Simulation summary

With rev-vdW-DF2, we obtain for tetragonal RbMgCsF₄ (I4mm, No. 107) a hole effective mass (harmonic mean over directions) of 2.245 mₑ.

With r2SCAN, we obtain for triclinic ZnIn₃PSe₄ (P1, No. 1) a hole effective mass (harmonic mean over directions) of 0.336 mₑ and a highest zone-center phonon frequency of the computed cell of 329.7 cm^-1.

Calculations on In2SeS (P2/m) with PBEsol (remark: doubtful: it relaxed to a cell whose proportions differ from the given one's by over 8%) yield a hole effective mass (harmonic mean over directions) of 0.284 mₑ, a G_VRH of 20.05 GPa, a Hill Young's modulus EH of 50.05 GPa, a Poisson's ratio from the Hill-averaged bulk and shear moduli of 0.248 and a longitudinal sound velocity vl (polycrystalline) of 3.208 km s⁻¹.

With LDA, we obtain for SrMgAsH (P3m1) (remark: doubtful: it relaxed to a cell whose proportions differ from the given one's by over 8%) a hole effective mass (harmonic mean over directions) of 0.306 mₑ.

With PBEsol, we obtain for CaGeF6 (R-3m) a hole effective mass (harmonic mean over directions) of 2.621 mₑ and an energy relative to the R-3 phase of 82.82 meV/atom.

Calculations on monoclinic ordered BiPTe₂I₁.₅Br₀.₅ (Cm, No. 8) with r2SCAN+D3(BJ) yield a hole effective mass (harmonic mean over directions) of 1.112 mₑ, a highest zone-center phonon frequency of the computed cell of 292.3 cm^-1 and a mixing enthalpy with respect to Pm BiPTe₂I₂ and Pm BiPTe₂Br₂ of 2.778 meV/atom.

With mBJ, we obtain for monoclinic ordered Sr₀.₅Ca₀.₅PbTe₀.₅Se₁.₅ (Pm, No. 6) a hole effective mass (harmonic mean over directions) of 0.376 mₑ.

With r2SCAN, we obtain for monoclinic ordered Ac₂Se₀.₅S₁.₅Te (Cm, No. 8) a hole effective mass (harmonic mean over directions) of 0.530 mₑ and a mixing enthalpy with respect to P-3m1 Ac₂S₂Te and P-3m1 Ac₂Se₂Te of 5.853 meV/atom.

With r2SCAN, we obtain for orthorhombic SnGe₂O₆ (Ima2, No. 46) a hole effective mass (harmonic mean over directions) of 4.346 mₑ.

With mBJ, we obtain for cubic ordered KMg₀.₅Zn₀.₅F₃ (Fm-3m, No. 225) (remark: doubtful) a hole effective mass (harmonic mean over directions) of 7.045 mₑ.

With HSE06, we obtain for orthorhombic KCaClBr₂ (Cmcm, No. 63) a hole effective mass (harmonic mean over directions) of 1.377 mₑ, a G_VRH of 10.32 GPa, a Hill Young's modulus EH of 26.37 GPa, a Poisson's ratio from the Hill-averaged bulk and shear moduli of 0.277, a longitudinal sound velocity vl (polycrystalline) of 3.397 km s⁻¹ and a transverse sound velocity vt of the polycrystalline aggregate of 1.886 km s⁻¹.

Calculations on MgCdI2 (P63/mmc) with PBEsol yield a hole effective mass (harmonic mean over directions) of 0.667 mₑ.

With HSE06, we obtain for tetragonal Sr₂CaO₂ClBr (I4mm, No. 107) (remark: doubtful) a hole effective mass (harmonic mean over directions) of 0.985 mₑ.

With r2SCAN, we obtain for Rb2CN2 (C2/m) (remark: doubtful) a hole effective mass (harmonic mean over directions) of 2.655 mₑ.

Calculations on trigonal Pb₂CdS₂Se (P3m1, No. 156) with N12 yield a hole effective mass (harmonic mean over directions) of 0.495 mₑ.

Calculations on monoclinic ordered Cd₀.₇₅Zn₀.₂₅Se₀.₇₅Te₀.₂₅ (Pm, No. 6) with optB88-vdW yield a hole effective mass (harmonic mean over directions) of 0.167 mₑ.

With r2SCAN+D3(BJ), we obtain for monoclinic ordered Cs₀.₅Na₀.₅GeH₃ (Pm, No. 6) (remark: doubtful) a hole effective mass (harmonic mean over directions) of 1.342 mₑ.

Calculations on monoclinic MgTiF₆ (C2/m, No. 12) with LDA (remark: doubtful) yield a hole effective mass (harmonic mean over directions) of 3.522 mₑ.

Calculations on tetragonal MgNaAgSnS₄ (I-4, No. 82) with vdW-DF3-opt2 (remark: doubtful) yield a hole effective mass (harmonic mean over directions) of 0.743 mₑ.

Calculations on rhombohedral ordered IrAsTe₀.₂₅Se₀.₇₅ (R3, No. 146) with vdW-DF2 yield a hole effective mass (harmonic mean over directions) of 0.612 mₑ and a mixing enthalpy with respect to P213 IrAsTe and P213 IrAsSe of 14.98 meV/atom.

With PBEsol, we obtain for tetragonal SrMg₂As₂ (I4/mmm, No. 139) (remark: doubtful: the gap is so narrow that the bands may be inverted) a hole effective mass (harmonic mean over directions) of 0.384 mₑ.

Calculations on monoclinic ordered K₂Sn₀.₅Ge₀.₅SeTe (Pm, No. 6) with r2SCAN yield a hole effective mass (harmonic mean over directions) of 0.445 mₑ.

Calculations on rhombohedral CsKS (R-3m, No. 166) with vdW-DF yield a hole effective mass (harmonic mean over directions) of 3.485 mₑ.

With PBEsol, we obtain for Zn2InNO2 (Cmc21) (remark: doubtful: the gap is so narrow that the bands may be inverted) a hole effective mass (harmonic mean over directions) of 0.163 mₑ.